Ca10(AsO4)6(O2) (P-3); DFT-r2SCAN; E_ST(h⁺): 1.62 eV; STH level depth: 3.18 eV; depth of the small hole polaron state localised on oxygen: 3.18 eV
SnGeClF3 (P213); r²SCAN+rVV10; E_ST(h⁺): 1.14 eV; STH level depth: 2.65 eV
Ga5V4O16(PO4)·H2O (P1); DFT-r2SCAN; E_ST(h⁺): 1.52 eV; STH level depth: 2.82 eV; depth of the small hole polaron state localised on oxygen: 2.82 eV
Sr₃MgGe₅O₁₄ (P321); DFT-r2SCAN; E_ST(h⁺): 0.92 eV; STH level depth: 2.50 eV
Al₂H₄BC₂P₂O₈(PO₄) (P1̄); DFT-r2SCAN (remark: no self-trapped carrier was found); E_ST(h⁺): 0.00 eV
Mg(OH)F (magnesium hydroxyfluoride) (Pnma); DFT-r2SCAN; E_ST(h⁺): 1.00 eV; STH level depth: 2.84 eV
Cs₂TcO₃F₃ (P6₃mc); r²SCAN+rVV10; E_ST(h⁺): 1.06 eV; STH level depth: 2.56 eV
K₃SiH₃S₂ (I4cm); DFT-r2SCAN; E_ST(h⁺): 0.93 eV; STH level depth: 2.01 eV
Mg₃Zn₁₂GeF₃₂ (C2); r²SCAN+rVV10; E_ST(h⁺): 1.69 eV; STH level depth: 3.22 eV
BaMgO2 (P3121); r²SCAN+rVV10; E_ST(h⁺): 0.49 eV; STH level depth: 1.36 eV
LiCu15InB15S32 (P-4); DFT-r2SCAN (remark: no self-trapped carrier was found); E_ST(h⁺): 0.00 eV
K₄BaO(CN₂)₂ (C2/m); DFT-r2SCAN; E_ST(h⁺): 0.57 eV; STH level depth: 1.70 eV
Rb₄Hf₂B₇N₇F₁₂ (P3); DFT-r2SCAN; E_ST(h⁺): 0.11 eV; STH level depth: 2.97 eV
MgBeSn₂P₄ (I4̄); DFT-r2SCAN (remark: no self-trapped carrier was found); E_ST(h⁺): 0.00 eV
Li₄CaO₃ (R3̄m); DFT-r2SCAN; E_ST(h⁺): 0.43 eV; STH level depth: 1.22 eV
B-Nb2O5 (C2/c); DFT-r2SCAN; E_ST(h⁺): 0.43 eV; STH level depth: 1.44 eV
K₄Ce₃O₇(O₂) (Cm); DFT-r2SCAN; E_ST(h⁺): 1.02 eV; STH level depth: 2.10 eV
Rb₂CaCdF₆ (P4/mbm); DFT-r2SCAN; E_ST(h⁺): 0.55 eV; STH level depth: 1.77 eV; hole polaron hopping barrier: 0.13 eV
Ga2(NH2)F5 (C2); DFT-r2SCAN; E_ST(h⁺): 1.33 eV; STH level depth: 3.67 eV
Na₂CN₂ (disodium cyanamide) (C2/m); DFT-r2SCAN; E_ST(h⁺): 0.54 eV; STH level depth: 1.36 eV
Al₅H₆C₃(PO₄)₅ (P2₁); DFT-r2SCAN; E_ST(h⁺): 0.71 eV; STH level depth: 2.18 eV
zircon-type tantalum borate; DFT-r2SCAN; E_ST(h⁺): 0.09 eV; STH level depth: 0.91 eV
Sr(HS₂)(SH) (P2₁); r²SCAN+rVV10; E_ST(h⁺): 0.56 eV; STH level depth: 1.37 eV
O-form phosphorus pentoxide; DFT-r2SCAN; E_ST(h⁺): 1.31 eV; STH level depth: 2.98 eV